Within DFT-LDA, a sheet of TaS2 (two layers, parallel, S over Ta) is found to have a density of states within about 0.2 eV of the Fermi level of 0.496 states/eV per atom and a binding energy of the two layers of 0.244 J/m².